DFT results

Crystal & Space group & Method & N(E$_{F}$) including spin-orbit coupling [per eV per atom] \\
\hline
CaY6Te8 & Fm-3m & r2SCAN+rVV10 & 0.32 \\